Computed values

r2SCAN meta-GGA gives CuAu-I ordered InGaAs2 (space group P-4m2) an isotropic shear modulus μ (Hill approximation) of 36.16 GPa, an E_VRH of 91.28 GPa, an energy relative to the P3m1 phase of -19.87 meV atom⁻¹, a Hill-averaged Poisson ratio of 0.262 and an estimated Vickers hardness (empirical correlation) of 5.460 GPa.
PW91 predicts that PtPdSi (space group No. 216) has a formation energy per atom of -0.65 eV per atom.
DFT-LDA predicts that CdSiAsCl (space group No. 156) (remark: doubtful) has an electronic DOS in a window of about ±0.2 eV centered on the Fermi energy of 0.256 states/eV per atom.
DFT (PBE) gives BaPbSn2O6 (space group No. 38) (+3% biaxial strain parallel to (001)) (remark: doubtful: the gap is so narrow that the bands may be inverted) a direction-averaged hole mass m_h (harmonic mean) of 1.549 m_e.
DFT (PBEsol) predicts that FePdAgIn (space group No. 216) has a theoretical density of 10.05 g/cm3, a ⟨d_NN⟩ of 2.744 Å, a unit-cell parameter a of 6.336 Å and an avg. NN distance at the Fe site (8 neighbors) of 2.744 Å.
DFT (PBEsol) predicts that LaBiAl2O6 (space group No. 164) has an electron effective mass of 0.46 m_e.
DFT (PBEsol) predicts that Li2In2SeS3 (space group No. 5) has a static dielectric constant κ of 8.4.
WC predicts that Bi7AsSe4 (space group No. 156) (remark: doubtful: it includes the strain energy of another functional's geometry) has a formation energy per atom of -0.17 eV per atom.
DFT (PBE) gives CdZnS2 (space group P3m1) a formation energy per atom of -0.71 eV per atom.
r2SCAN meta-GGA predicts that TaNb2AsO10 (space group Pm) (-3% uniaxial strain along [010]) has a mean atomic volume of 13.1 Å3/atom.
r2SCAN meta-GGA predicts that HfZr2TiN4 (space group No. 10) (+1.2% biaxial strain parallel to (001)) has an electronic DOS in a window of about ±0.2 eV centered on the Fermi energy of 0.381 states/eV per atom, a strain energy E_s of 4.470 meV atom⁻¹ and a mean in-plane stress (negative in compression) of 5.391 GPa.
DFT (PBE) gives RuCoAl2 (space group Fm-3m) a B_0 of 191 GPa.